Computed values

- porous organosilicate glass (SiCOH) with two methyl groups to three Si (modelled as Si27C18O45H54), one HF molecule: r2SCAN+rVV10 (remark: not checked against measurements; the glass is a bond-switching model; in some cells the top is approximate, as no saddle converged, or a lower path may be missing, or one of the path's saddles is unconfirmed, so the barrier may be too low) barrier to permeation (highest point of the easiest path through the glass, relative to the free gas, median over 5 cells) -0.24 eV, barrier to permeation with zero-point energy (highest point of the easiest path through the glass, relative to the free gas, median over 5 cells) -0.20 eV, barrier to diffusion (highest point of the easiest path through the glass, relative to the lowest site, median over 5 cells) 0.28 eV, barrier to diffusion with zero-point energy (highest point of the easiest path through the glass, relative to the lowest site, median over 5 cells) 0.24 eV
- amorphous hydrogenated silicon carbide (a-SiC:H) containing 42 at.% hydrogen (Si40C44H60 model), one N2 molecule, at the bottleneck of one cell, in a ring of 9 Si and 9 C atoms, centered 1.51 Å from the nearest atom of the unperturbed glass, shortest contact N–H 1.86 Å: r2SCAN on r2SCAN+rVV10 geometries (remark: not checked against measurements; the glass is a bond-switching model; the top is approximate, as no saddle converged) barrier to permeation (highest point of the easiest path through the glass, relative to the free gas) 2.23 eV, barrier to diffusion (highest point of the easiest path through the glass, relative to the lowest site) 2.30 eV
- densified form of amorphous SiO2, one NO molecule, bottleneck of one cell, ring = 9 Si + 9 O, d(bottleneck center–nearest atom) = 2.04 Å in the unperturbed host, guest–host d_min = 2.23 Å for N···O: rev-vdW-DF2 on r2SCAN+rVV10 geometries (remark: not checked against measurements; the glass is a bond-switching model; the search can miss sites where the gas takes an electron or reacts) barrier to permeation (highest point of the easiest path through the glass, relative to the free gas) 1.62 eV, barrier to diffusion (highest point of the easiest path through the glass, relative to the lowest site) 1.71 eV
- a-SiCN:H with 39 at.% H (modeled as Si36N22C28H54), one He atom, at the limiting constriction of one cell, ringed by 13 Si, 10 C and 3 N atoms, centre 1.98 Å from the nearest atom of the unperturbed matrix, nearest contact He–H at 2.04 Å: r2SCAN on r2SCAN+rVV10 geometries (remark: not checked against measurements; the glass is a bond-switching model) barrier to permeation (highest point of the easiest path through the glass, relative to the free gas) 0.17 eV, barrier to diffusion (highest point of the easiest path through the glass, relative to the lowest site) 0.17 eV
- OSG (SiCOH) with a Si-CH2-Si to Si-O-Si ratio of 1:3 (Si32C16O48H32 cell), one NH3 molecule, bottleneck of one cell, ring = 9 Si + 3 C + 6 O, d(bottleneck center–nearest atom) = 2.07 Å in the unperturbed host, guest–host d_min = 1.94 Å for H···O: PBE0-D3(BJ) on r2SCAN+rVV10 geometries (remark: not checked against measurements; the glass is a bond-switching model) barrier to permeation (highest point of the easiest path through the glass, relative to the free gas) 0.29 eV, barrier to diffusion (highest point of the easiest path through the glass, relative to the lowest site) 0.78 eV
- Si36F8O68 model of FSG (SiOF) containing 7 atom % F, one He atom, bottleneck of one cell, ring = 11 Si + 11 O, d(bottleneck center–nearest atom) = 2.21 Å in the unperturbed host, guest–host d_min = 2.42 Å for He···O: PBE0-D3(BJ) on r2SCAN+rVV10 geometries (remark: not checked against measurements; the glass is a bond-switching model) barrier to permeation (highest point of the easiest path through the glass, relative to the free gas) 0.16 eV, barrier to diffusion (highest point of the easiest path through the glass, relative to the lowest site) 0.21 eV
- C96H54 model of a-C:H at 36 at% H, one Ne atom, at the bottleneck of a single glass model, 26-ring of C atoms, centered 1.43 Å from the nearest atom of the undeformed glass, closest gas–glass pair Ne–H at 1.92 Å: PBE0-D3(BJ) on r2SCAN+rVV10 geometries (remark: not checked against measurements; the glass is a bond-switching model) barrier to permeation (highest point of the easiest path through the glass, relative to the free gas) 1.06 eV, barrier to diffusion (highest point of the easiest path through the glass, relative to the lowest site) 1.15 eV
- organosilicate glass (SiCOH) with one methyl group to three Si (modelled as Si30C10O55H30), one HF molecule, at one cell's bottleneck, centred 2.5 Å from the nearest atom of the undisturbed glass, closest contact H to O 2.26 Å: r2SCAN on r2SCAN+rVV10 geometries (remark: not checked against measurements; the glass is a bond-switching model; a lower path may be missing) barrier to permeation (highest point of the easiest path through the glass, relative to the free gas) -0.17 eV, barrier to diffusion (highest point of the easiest path through the glass, relative to the lowest site) 0.28 eV
- amorphous Ta2O5, one Ar atom, at one cell's bottleneck, in a ring of 5 Ta and 5 O atoms, centred 1.99 Å from the nearest atom of the undisturbed glass, closest contact Ar to O 2.47 Å: r2SCAN+rVV10 (remark: not checked against measurements; a learned potential made the glass; bonds of the glass change) barrier to permeation (highest point of the easiest path through the glass, relative to the free gas) 3.25 eV, barrier to diffusion (highest point of the easiest path through the glass, relative to the lowest site) 3.08 eV, zero-point correction to the barrier to permeation 0.03 eV
- a-Si4O5N2, one Xe atom, bottleneck of one cell, ring = 7 Si + 2 N + 5 O, d(bottleneck center–nearest atom) = 1.6 Å in the unperturbed host, guest–host d_min = 2.56 Å for Xe···O: rev-vdW-DF2 on r2SCAN+rVV10 geometries (remark: not checked against measurements; a learned potential made the glass) barrier to permeation (highest point of the easiest path through the glass, relative to the free gas) 5.41 eV, barrier to diffusion (highest point of the easiest path through the glass, relative to the lowest site) 4.70 eV
- P2O5-SiO2 glass with an atomic ratio Si:P of 8:1 (model composition Si32P4O74), one Ar atom, bottleneck of one cell, ring = 8 Si + 2 P + 10 O, d(bottleneck center–nearest atom) = 2.11 Å in the unperturbed host, guest–host d_min = 2.81 Å for Ar···O: rev-vdW-DF2 on r2SCAN+rVV10 geometries (remark: not checked against measurements; the glass is a bond-switching model) barrier to permeation (highest point of the easiest path through the glass, relative to the free gas) 1.07 eV, barrier to diffusion (highest point of the easiest path through the glass, relative to the lowest site) 1.27 eV
- a-SiN:H ([H] = 20 at.%, cell composition Si44N62H26), one NH3 molecule, bottleneck of one cell, ring = 6 Si + 6 N, d(bottleneck center–nearest atom) = 2.03 Å in the unperturbed host, guest–host d_min = 1.49 Å for H···N: PBE0-D3(BJ) on r2SCAN+rVV10 geometries (remark: not checked against measurements; the glass is a bond-switching model; for the intact gas, which may also react with the glass; a lower path may be missing) barrier to permeation (highest point of the easiest path through the glass, relative to the free gas) 1.58 eV, barrier to diffusion (highest point of the easiest path through the glass, relative to the lowest site) 2.58 eV
- amorphous SiOCN network in which 11% of the atoms are hydrogen (simulation cell Si40O40N18C10H14), one CO2 molecule, at one cell's bottleneck, in a ring of 8 Si, 1 C, 1 N and 6 O atoms, centred 1.93 Å from the nearest atom of the undisturbed glass, closest contact O to O 2.40 Å: r2SCAN on r2SCAN+rVV10 geometries (remark: not checked against measurements; the glass is a bond-switching model; for the intact gas, which may also react with the glass) barrier to permeation (highest point of the easiest path through the glass, relative to the free gas) 2.07 eV, barrier to diffusion (highest point of the easiest path through the glass, relative to the lowest site) 2.30 eV
- silicon oxycarbide (amorphous, 9 at% C, 0 at% H, model formula Si42C10O64), one N2 molecule, bottleneck of one cell, ring = 9 Si + 9 O, d(bottleneck center–nearest atom) = 2.44 Å in the unperturbed host, guest–host d_min = 2.56 Å for N···O: rev-vdW-DF2 on r2SCAN+rVV10 geometries (remark: not checked against measurements; the glass is a bond-switching model; for the intact gas, which may also react with the glass) barrier to permeation (highest point of the easiest path through the glass, relative to the free gas) 0.46 eV, barrier to diffusion (highest point of the easiest path through the glass, relative to the lowest site) 0.75 eV
- a-SiO2 with OH:Si = 1:6 (Si36O75H6 cell), one Ar atom, at the bottleneck of one cell, in a ring of 11 Si and 11 O atoms, centered 1.51 Å from the nearest atom of the unperturbed glass, shortest contact Ar–H 2.49 Å: r2SCAN on r2SCAN+rVV10 geometries (remark: not checked against measurements; the glass is a bond-switching model) barrier to permeation (highest point of the easiest path through the glass, relative to the free gas) 1.60 eV, barrier to diffusion (highest point of the easiest path through the glass, relative to the lowest site) 1.64 eV
- a-SiCN:H with 21 at.% H (modeled as Si46N32C26H28), one H2 molecule, passing through a ring of 8 Si, 4 C and 4 N at one cell's bottleneck, centered 1.62 Å from the nearest atom of the glass before gas insertion, closest approach H to H 1.57 Å: PBE0-D3(BJ) on r2SCAN+rVV10 geometries (remark: not checked against measurements; the glass is a bond-switching model; for the intact gas, which may also react with the glass) barrier to permeation (highest point of the easiest path through the glass, relative to the free gas) 0.46 eV, barrier to diffusion (highest point of the easiest path through the glass, relative to the lowest site) 0.63 eV
- a-HfSiO4, one Kr atom, bottleneck of one cell, ring = 3 Hf + 4 Si + 7 O, d(bottleneck center–nearest atom) = 1.94 Å in the unperturbed host, guest–host d_min = 2.53 Å for Kr···O: PBE0-D3(BJ) on r2SCAN+rVV10 geometries (remark: not checked against measurements; a learned potential made the glass; bonds of the glass change) barrier to permeation (highest point of the easiest path through the glass, relative to the free gas) 2.67 eV, barrier to diffusion (highest point of the easiest path through the glass, relative to the lowest site) 2.44 eV
- BPSG dielectric containing three boron and two phosphorus atoms per 14 silicon atoms (represented by Si28B6P4O75), one Cl2 molecule: r2SCAN on r2SCAN+rVV10 geometries (remark: not checked against measurements; the glass is a bond-switching model; in some cells a lower path may be missing) barrier to permeation (highest point of the easiest path through the glass, relative to the free gas, median over 5 cells) 1.88 eV, barrier to diffusion (highest point of the easiest path through the glass, relative to the lowest site, median over 5 cells) 1.77 eV